formula & case & method & remark & energy of the transition state less that on the clean surface, both relative to the gas [eV] \\
\hline
the reaction CH3OH* → CH2OH* + H* on Ru(0001) precovered with 1.3 PhEt per nm² & 1.59 nm² cell, PhEt: ethylbenzene & RPBE//rev-vdW-DF2 & the clean surface's cell may differ in width & 0.42 \\